Relaxed structures from a DFT study of interstitial B inside the layer in free-standing monolayer 1T-SnS2

They can include metastable forms and reference structures, such as a clean host or a free molecule. Learned potentials proposed many of the starting structures, and made any amorphous part.

A slab (BS72Sn36, net moment 1 μB), relaxed in HSE06:
109
Lattice="21.9573 0 0 -10.9787 19.0156 0 0 0 19" pbc="T T F"
S 5.478 1.04 7.803
S 12.835 1.042 7.812
S 9.157 1.052 7.791
S 3.64 4.214 7.815
S 7.325 4.234 7.789
S 10.99 4.234 7.796
S 14.672 4.214 7.828
S 1.827 7.39 7.831
S 5.498 7.422 7.815
S 9.157 7.42 7.807
S 12.816 7.422 7.825
S 16.482 7.388 7.841
S -3.652 10.562 7.846
S 0.004 10.563 7.842
S -1.824 13.718 7.827
S -3.675 16.892 7.814
S 0.031 16.893 7.817
S 1.778 0.993 7.882
S 16.534 0.994 7.892
S -0.012 4.2 7.868
S 18.32 4.2 7.874
S -1.825 7.383 7.851
S 3.676 10.593 7.86
S 14.635 10.591 7.867
S 7.339 10.661 7.883
S 10.975 10.658 7.886
S -5.506 13.726 7.859
S 1.86 13.728 7.858
S -7.368 16.885 7.873
S 3.724 16.885 7.879
S 20.131 0.991 7.974
S 5.534 13.733 7.957
S 12.778 13.731 7.957
S 9.154 13.984 7.983
S 7.55 16.794 7.967
S 10.76 16.791 7.962
B 9.156 15.86 8.467
Sn 7.326 0 9.247
Sn 5.496 3.169 9.245
Sn 9.156 3.172 9.234
Sn 7.327 6.346 9.246
Sn 10.986 0 9.252
Sn 1.832 3.159 9.294
Sn 12.816 3.168 9.256
Sn 16.48 3.159 9.306
Sn -3.654 6.335 9.305
Sn 0.008 6.334 9.299
Sn 3.665 6.339 9.265
Sn 10.984 6.346 9.252
Sn 14.647 6.339 9.278
Sn -5.481 9.506 9.301
Sn -1.823 9.506 9.295
Sn 1.836 9.505 9.293
Sn 5.497 9.52 9.292
Sn 9.155 9.521 9.281
Sn 12.814 9.521 9.3
Sn -3.649 12.678 9.292
Sn 0.004 12.678 9.291
Sn -5.484 15.845 9.289
Sn -1.823 15.845 9.265
Sn 1.839 15.845 9.293
Sn -7.309 19.012 9.28
Sn 3.664 19.011 9.29
Sn -1.822 3.172 9.372
Sn -7.298 12.674 9.359
Sn 3.652 12.674 9.357
Sn 7.319 12.711 9.425
Sn 10.993 12.711 9.427
Sn 5.507 15.834 9.414
Sn 12.805 15.834 9.41
Sn 7.344 18.995 9.428
Sn 10.969 18.996 9.422
S 3.673 2.108 10.721
S 7.334 2.116 10.69
S 10.975 2.116 10.696
S 14.639 2.108 10.732
S 1.847 5.28 10.733
S 5.503 5.286 10.698
S 9.154 5.284 10.691
S 12.807 5.287 10.708
S 16.467 5.281 10.744
S -3.648 8.448 10.749
S 0.005 8.447 10.744
S 3.674 8.441 10.731
S 7.326 8.45 10.721
S 14.638 8.443 10.741
S 10.983 8.451 10.726
S -1.823 11.621 10.742
S -3.65 14.798 10.731
S 0.003 14.797 10.732
Sn 9.156 15.837 10.658
S -5.477 17.967 10.722
S -1.824 17.973 10.703
S 1.829 17.965 10.729
S 0.037 2.129 10.807
S 18.279 2.128 10.813
S -1.821 5.303 10.776
S -5.461 11.618 10.769
S 1.816 11.615 10.765
S 5.477 11.593 10.803
S 9.155 11.643 10.811
S 12.835 11.595 10.807
S -7.262 14.793 10.801
S 3.617 14.79 10.803
S -9.136 17.978 10.81
S 5.496 17.977 10.817
S 7.108 14.647 11.21
S 11.205 14.65 11.211
S 9.156 18.218 11.2

A slab (BS72Sn36, charge +2, net moment 1 μB), relaxed in rev-vdW-DF2:
109
Lattice="22.0974 0 0 -11.0487 19.1369 0 0 0 19" pbc="T T F"
S 5.506 1.053 7.782
S 9.207 1.057 7.769
S 12.909 1.053 7.782
S 3.663 4.24 7.804
S 14.752 4.24 7.806
S 7.36 4.257 7.771
S 11.055 4.257 7.772
S -1.842 7.435 7.844
S 1.836 7.445 7.828
S 16.579 7.445 7.829
S 5.526 7.466 7.805
S 9.208 7.464 7.785
S 12.889 7.466 7.807
S -3.689 10.634 7.842
S 0.006 10.634 7.841
S -1.842 13.814 7.823
S -3.705 17 7.8
S 0.022 17.001 7.8
S 1.773 1 7.872
S 16.642 1 7.872
S -0.021 4.227 7.863
S 18.436 4.228 7.864
S 3.695 10.662 7.861
S 7.387 10.724 7.873
S 11.028 10.723 7.874
S 14.72 10.662 7.863
S -5.558 13.815 7.86
S 1.875 13.815 7.859
S -7.456 16.984 7.87
S 3.774 16.984 7.87
S 20.256 1.006 7.975
S 5.575 13.849 7.973
S 12.84 13.85 7.974
S 9.208 14.088 8
S 7.598 16.877 8.001
S 10.818 16.877 8.001
B 9.208 15.947 8.288
Sn 9.207 3.19 9.249
Sn 3.7 0.01 9.289
Sn 7.37 0.004 9.263
Sn 11.044 0.003 9.263
Sn 14.714 0.01 9.289
Sn 1.847 3.204 9.323
Sn 5.53 3.192 9.266
Sn 12.885 3.192 9.267
Sn 16.568 3.204 9.323
Sn -3.685 6.39 9.333
Sn 0.002 6.389 9.331
Sn 3.682 6.38 9.295
Sn 7.366 6.373 9.267
Sn 11.048 6.374 9.268
Sn 14.733 6.38 9.297
Sn 9.208 9.549 9.292
Sn -5.516 9.561 9.331
Sn -1.841 9.568 9.328
Sn 1.833 9.561 9.329
Sn 5.514 9.557 9.323
Sn 12.9 9.557 9.324
Sn -3.673 12.755 9.327
Sn -0.01 12.755 9.326
Sn -5.509 15.945 9.319
Sn -1.842 15.946 9.289
Sn 1.826 15.945 9.318
Sn -1.841 3.233 9.402
Sn -7.328 12.736 9.399
Sn 3.645 12.736 9.398
Sn -0.005 0.051 9.463
Sn 18.42 0.05 9.463
Sn 7.319 12.737 9.464
Sn 11.095 12.739 9.464
Sn -9.165 15.918 9.461
Sn 5.482 15.917 9.461
S 7.367 2.126 10.743
S 11.048 2.125 10.743
S 9.207 5.315 10.745
Sn 9.207 15.947 10.684
S 3.685 2.115 10.777
S 14.73 2.115 10.778
S -1.841 5.346 10.845
S 1.852 5.319 10.802
S 5.53 5.313 10.759
S 12.885 5.312 10.76
S 16.563 5.319 10.803
S -3.682 8.506 10.818
S 0 8.506 10.817
S 3.685 8.495 10.801
S 7.375 8.51 10.779
S 11.039 8.509 10.78
S 14.73 8.495 10.803
S -5.497 11.681 10.843
S -1.841 11.696 10.814
S 1.815 11.681 10.841
S -3.674 14.892 10.797
S -0.009 14.892 10.796
S -5.532 18.08 10.775
S -1.841 18.079 10.754
S 1.85 18.08 10.775
S 0.017 2.166 10.884
S 18.398 2.165 10.884
S 5.497 11.661 10.883
S 9.207 11.732 10.853
S 12.917 11.662 10.884
S -7.322 14.879 10.882
S 3.639 14.879 10.881
S -9.238 18.056 10.85
S 5.555 18.055 10.85
S 7.138 14.753 11.231
S 11.276 14.754 11.231
S 9.208 18.335 11.231

A slab (BS72Sn36, charge +1), relaxed in rev-vdW-DF2:
109
Lattice="22.0974 0 0 -11.0487 19.1369 0 0 0 19" pbc="T T F"
S 5.501 1.051 7.777
S 9.206 1.055 7.757
S 12.913 1.051 7.773
S -0.022 4.229 7.846
S 3.66 4.239 7.793
S 14.755 4.239 7.79
S 18.438 4.23 7.844
S 7.358 4.257 7.76
S 11.056 4.257 7.758
S -1.841 7.435 7.828
S 1.835 7.445 7.813
S 16.58 7.446 7.811
S 5.525 7.468 7.792
S 9.207 7.469 7.776
S 12.889 7.469 7.79
S -3.688 10.634 7.826
S 0.005 10.633 7.826
S 3.691 10.662 7.842
S 14.723 10.663 7.843
S -5.556 13.813 7.843
S -1.842 13.813 7.809
S 1.872 13.812 7.84
S -3.707 16.998 7.789
S 0.023 16.998 7.787
S 1.773 0.994 7.866
S 16.642 0.994 7.861
S 7.392 10.726 7.862
S 11.022 10.726 7.862
S -7.46 16.987 7.863
S 3.777 16.987 7.859
S 20.257 1.012 7.955
S 5.568 13.846 7.951
S 12.847 13.847 7.953
S 9.207 14.079 7.961
S 7.589 16.883 7.961
S 10.828 16.884 7.964
B 9.207 15.946 8.451
Sn 11.049 0.001 9.249
Sn 9.207 3.19 9.234
Sn 12.89 3.189 9.25
Sn 3.687 0.002 9.293
Sn 7.366 0.001 9.251
Sn 14.728 0.002 9.287
Sn 1.838 3.187 9.307
Sn 5.525 3.189 9.254
Sn 16.577 3.187 9.305
Sn -3.685 6.382 9.313
Sn 0.002 6.381 9.314
Sn 3.681 6.38 9.279
Sn 7.366 6.379 9.253
Sn 11.048 6.379 9.251
Sn 14.733 6.38 9.277
Sn -5.523 9.565 9.311
Sn -1.841 9.568 9.311
Sn 1.84 9.565 9.312
Sn 5.524 9.573 9.305
Sn 9.207 9.565 9.29
Sn 12.89 9.574 9.304
Sn -3.68 12.758 9.31
Sn -0.004 12.758 9.309
Sn -5.528 15.945 9.305
Sn -1.842 15.945 9.274
Sn 1.844 15.945 9.302
Sn 22.077 -0.002 9.446
Sn -1.842 3.209 9.381
Sn -7.349 12.748 9.379
Sn 3.665 12.748 9.377
Sn 7.356 12.777 9.441
Sn 11.057 12.778 9.44
Sn 5.535 15.93 9.439
Sn 12.879 15.931 9.441
Sn 7.386 19.134 9.441
S 7.369 2.127 10.729
S 11.046 2.127 10.726
S 5.531 5.313 10.743
S 9.208 5.313 10.728
S 12.884 5.312 10.74
Sn 9.207 15.947 10.681
S -1.841 18.08 10.739
S 3.692 2.123 10.768
S 14.723 2.121 10.764
S -1.842 5.338 10.822
S 1.853 5.317 10.782
S 16.561 5.317 10.78
S -3.685 8.505 10.796
S 0.002 8.505 10.796
S 3.688 8.496 10.781
S 7.373 8.501 10.766
S 11.041 8.501 10.765
S 14.727 8.495 10.779
S -5.505 11.684 10.82
S -1.841 11.697 10.794
S 1.822 11.684 10.819
S -3.676 14.893 10.778
S -0.007 14.894 10.777
S -5.523 18.082 10.766
S 1.841 18.082 10.762
S 0.02 2.154 10.857
S 18.393 2.153 10.854
S 5.51 11.664 10.852
S 9.208 11.703 10.852
S 12.903 11.664 10.853
S -7.332 14.888 10.854
S 3.648 14.888 10.851
S -9.213 18.069 10.856
S 5.53 18.069 10.851
S 7.114 14.741 11.241
S 11.299 14.74 11.242
S 9.206 18.362 11.243

A slab (BS72Sn36, net moment 1 μB), relaxed in rev-vdW-DF2:
109
Lattice="22.0974 0 0 -11.0487 19.1369 0 0 0 19" pbc="T T F"
S 5.504 1.045 7.77
S 12.911 1.044 7.773
S 9.208 1.058 7.755
S -0.017 4.229 7.835
S 3.654 4.241 7.782
S 14.76 4.24 7.785
S 18.431 4.229 7.837
S 7.365 4.261 7.754
S 11.05 4.261 7.756
S -1.842 7.433 7.817
S 1.832 7.436 7.8
S 16.582 7.436 7.801
S 5.525 7.47 7.782
S 9.208 7.465 7.77
S 12.89 7.469 7.784
S -3.68 10.632 7.813
S -0.003 10.633 7.813
S 3.693 10.663 7.831
S 14.721 10.662 7.831
S -5.55 13.813 7.828
S -1.841 13.805 7.796
S 1.867 13.814 7.83
S -7.432 16.991 7.845
S -3.709 17 7.781
S 0.027 17 7.782
S 3.749 16.991 7.848
S 1.779 0.997 7.853
S 16.635 0.996 7.856
S 20.256 1.003 7.943
S 7.379 10.73 7.851
S 11.035 10.729 7.85
S 5.558 13.821 7.932
S 12.856 13.822 7.93
S 7.598 16.892 7.94
S 10.816 16.892 7.94
S 9.207 14.086 7.954
B 9.206 15.958 8.436
Sn 7.366 0 9.248
Sn 11.049 0 9.249
Sn 5.525 3.189 9.247
Sn 9.207 3.191 9.232
Sn 12.89 3.188 9.25
Sn 7.367 6.384 9.246
Sn 11.048 6.384 9.247
Sn 1.838 3.182 9.297
Sn 16.577 3.182 9.3
Sn 0.002 6.377 9.302
Sn 3.681 6.38 9.268
Sn 14.733 6.38 9.27
Sn 18.413 6.377 9.303
Sn -5.523 9.565 9.299
Sn -1.842 9.567 9.298
Sn 1.84 9.565 9.299
Sn 5.525 9.578 9.295
Sn 9.207 9.577 9.282
Sn 12.889 9.578 9.295
Sn -3.679 12.759 9.297
Sn -0.004 12.759 9.297
Sn -5.527 15.946 9.293
Sn -1.841 15.946 9.267
Sn 1.844 15.946 9.295
Sn -7.362 19.135 9.285
Sn 3.679 19.134 9.288
Sn -1.842 3.198 9.373
Sn -7.349 12.752 9.363
Sn 3.666 12.752 9.365
Sn 7.354 12.784 9.435
Sn 11.059 12.785 9.433
Sn 5.532 15.931 9.425
Sn 12.882 15.932 9.422
Sn 7.384 19.126 9.434
Sn 11.031 19.127 9.433
S 7.376 2.128 10.725
S 11.038 2.128 10.727
S 5.531 5.321 10.735
S 9.207 5.316 10.724
S 12.883 5.321 10.737
Sn 9.208 15.94 10.664
S -1.842 18.088 10.738
S 0.031 2.147 10.848
S 3.688 2.121 10.76
S 14.727 2.121 10.763
S 18.384 2.147 10.849
S -1.841 5.342 10.812
S 1.853 5.315 10.771
S 16.562 5.315 10.773
S -3.679 8.501 10.784
S -0.004 8.501 10.784
S 3.693 8.493 10.77
S 7.365 8.5 10.758
S 11.049 8.5 10.758
S 14.722 8.494 10.77
S -5.503 11.69 10.807
S -1.842 11.695 10.782
S 1.82 11.69 10.807
S 5.504 11.662 10.844
S 12.91 11.663 10.843
S -7.317 14.886 10.841
S -3.681 14.892 10.769
S -0.003 14.891 10.77
S 3.633 14.885 10.844
S -9.202 18.09 10.849
S -5.519 18.081 10.759
S 1.835 18.081 10.762
S 9.208 11.71 10.85
S 5.519 18.091 10.853
S 7.131 14.736 11.246
S 11.285 14.736 11.245
S 9.208 18.352 11.236

A slab (BS72Sn36, charge -1), relaxed in r2SCAN+rVV10:
109
Lattice="21.931 0 0 -10.9655 18.9928 0 0 0 19" pbc="T T F"
S 5.473 1.033 7.79
S 12.817 1.033 7.792
S 9.145 1.054 7.777
S -0.002 4.198 7.845
S 3.631 4.212 7.799
S 7.323 4.234 7.777
S 10.968 4.234 7.778
S 14.659 4.212 7.8
S 18.291 4.198 7.845
S -1.821 7.374 7.826
S 1.826 7.371 7.812
S 5.491 7.413 7.8
S 9.145 7.404 7.79
S 12.799 7.413 7.801
S 16.464 7.371 7.812
S -3.638 10.551 7.819
S -0.003 10.551 7.819
S 3.675 10.58 7.84
S 14.615 10.579 7.839
S -5.494 13.711 7.834
S -1.82 13.693 7.803
S 1.853 13.711 7.835
S -7.337 16.872 7.847
S -3.676 16.875 7.795
S 0.035 16.876 7.796
S 3.696 16.872 7.849
S 1.782 0.994 7.862
S 16.508 0.994 7.863
S 20.11 0.986 7.944
S 7.319 10.65 7.862
S 10.971 10.65 7.861
S 5.517 13.694 7.926
S 12.773 13.693 7.925
S 7.546 16.785 7.927
S 10.743 16.785 7.927
S 9.145 13.97 7.959
B 9.145 15.85 8.436
Sn 5.49 3.165 9.25
Sn 9.145 3.169 9.238
Sn 7.319 6.341 9.249
Sn 10.971 6.341 9.25
Sn 7.318 0 9.251
Sn 10.972 0 9.252
Sn 1.831 3.153 9.292
Sn 12.8 3.164 9.251
Sn 16.458 3.152 9.293
Sn -3.649 6.324 9.294
Sn 0.008 6.324 9.293
Sn 3.661 6.331 9.266
Sn 14.629 6.331 9.267
Sn -5.475 9.493 9.289
Sn -1.821 9.493 9.286
Sn 1.834 9.493 9.289
Sn 5.491 9.511 9.29
Sn 9.145 9.517 9.281
Sn 12.799 9.511 9.289
Sn -7.288 12.66 9.347
Sn -3.644 12.663 9.284
Sn 0.004 12.663 9.285
Sn 3.647 12.66 9.348
Sn -5.476 15.826 9.285
Sn -1.82 15.826 9.262
Sn 1.835 15.826 9.287
Sn -7.3 18.986 9.284
Sn 3.658 18.986 9.286
Sn -1.821 3.163 9.361
Sn 7.306 12.697 9.422
Sn 10.983 12.697 9.422
Sn 5.494 15.815 9.4
Sn 12.796 15.815 9.398
Sn 7.331 18.972 9.416
Sn 10.958 18.972 9.415
Sn 9.145 15.814 10.638
S 3.664 2.104 10.74
S 7.334 2.112 10.712
S 10.955 2.113 10.713
S 14.626 2.104 10.742
S 1.844 5.273 10.747
S 5.497 5.289 10.718
S 9.145 5.279 10.709
S 12.792 5.289 10.719
S 16.446 5.273 10.748
S 3.676 8.428 10.747
S 7.31 8.437 10.739
S 10.981 8.438 10.739
S 14.614 8.429 10.746
S -3.65 14.776 10.744
S 0.009 14.776 10.744
S -5.466 17.942 10.741
S 1.824 17.943 10.742
S -1.821 17.96 10.721
S 0.046 2.122 10.818
S 18.245 2.122 10.819
S -1.821 5.303 10.784
S -3.639 8.433 10.755
S -0.002 8.433 10.755
S -5.454 11.609 10.775
S -1.821 11.604 10.751
S 1.812 11.608 10.776
S 5.464 11.576 10.816
S 9.145 11.632 10.83
S 12.826 11.576 10.815
S -7.239 14.769 10.81
S 3.598 14.769 10.812
S -9.118 17.976 10.827
S 5.478 17.976 10.829
S 7.107 14.624 11.223
S 11.183 14.623 11.222
S 9.145 18.195 11.201

A slab (BS72Sn36, charge -1), relaxed in rev-vdW-DF2:
109
Lattice="22.0974 0 0 -11.0487 19.1369 0 0 0 19" pbc="T T F"
S 9.213 1.06 7.749
S 7.377 4.267 7.749
S 11.05 4.267 7.747
S 1.791 0.999 7.847
S 5.512 1.039 7.766
S 12.915 1.038 7.762
S 16.639 0.998 7.843
S -0.003 4.231 7.83
S 3.654 4.245 7.777
S 14.774 4.245 7.773
S 18.433 4.231 7.829
S -1.834 7.431 7.811
S 1.837 7.426 7.794
S 16.591 7.427 7.792
S 5.531 7.472 7.777
S 9.213 7.461 7.762
S 12.897 7.472 7.775
S -3.665 10.632 7.805
S -0.005 10.632 7.805
S 3.701 10.663 7.824
S 7.372 10.738 7.843
S 11.055 10.738 7.843
S 14.727 10.663 7.824
S -5.537 13.813 7.821
S -1.835 13.794 7.787
S 1.867 13.813 7.819
S -7.394 16.999 7.831
S -3.707 17.002 7.774
S 0.037 17.002 7.772
S 3.725 16.998 7.828
S 20.263 0.995 7.932
S 5.556 13.793 7.913
S 12.872 13.793 7.914
S 7.618 16.905 7.918
S 10.811 16.905 7.919
S 9.215 14.092 7.951
B 9.215 15.968 8.425
Sn 7.373 0 9.245
Sn 11.055 0 9.242
Sn 5.531 3.189 9.244
Sn 9.214 3.193 9.226
Sn 12.897 3.188 9.24
Sn 7.375 6.39 9.241
Sn 11.053 6.39 9.239
Sn 1.845 3.177 9.293
Sn 16.583 3.176 9.29
Sn -3.678 6.372 9.296
Sn 0.008 6.372 9.297
Sn 3.688 6.38 9.264
Sn 14.74 6.38 9.26
Sn -5.517 9.565 9.292
Sn -1.835 9.565 9.291
Sn 1.847 9.565 9.293
Sn 5.533 9.584 9.289
Sn 9.214 9.589 9.276
Sn 12.895 9.584 9.288
Sn -3.672 12.759 9.289
Sn 0.003 12.759 9.289
Sn -5.518 15.946 9.288
Sn -1.835 15.947 9.261
Sn 1.848 15.946 9.284
Sn -7.355 19.131 9.283
Sn 3.686 19.13 9.278
Sn -1.835 3.188 9.369
Sn -7.342 12.755 9.355
Sn 3.673 12.755 9.354
Sn 7.359 12.793 9.434
Sn 11.069 12.793 9.434
Sn 5.535 15.933 9.406
Sn 12.893 15.933 9.407
Sn 7.388 19.118 9.426
Sn 11.04 19.119 9.427
S 7.392 2.129 10.722
S 11.037 2.129 10.72
S 5.541 5.33 10.731
S 9.214 5.318 10.717
S 12.888 5.33 10.728
Sn 9.214 15.935 10.653
S -1.834 18.1 10.734
S 0.048 2.139 10.844
S 3.693 2.12 10.757
S 14.735 2.12 10.753
S 18.379 2.139 10.843
S -1.835 5.346 10.807
S 1.86 5.313 10.767
S 16.568 5.312 10.764
S -3.667 8.496 10.778
S -0.003 8.496 10.778
S 3.706 8.49 10.765
S 7.365 8.498 10.753
S 11.064 8.498 10.752
S 14.722 8.49 10.763
S -5.494 11.697 10.801
S -1.835 11.692 10.775
S 1.825 11.697 10.801
S 5.504 11.661 10.84
S 12.923 11.661 10.84
S -7.293 14.881 10.836
S -3.679 14.89 10.765
S 0.01 14.89 10.764
S 3.622 14.881 10.834
S -5.506 18.081 10.758
S 1.837 18.081 10.755
S 5.514 18.115 10.849
S 9.214 11.717 10.853
S -9.184 18.115 10.851
S 9.214 18.343 11.231
S 7.153 14.731 11.253
S 11.276 14.73 11.253
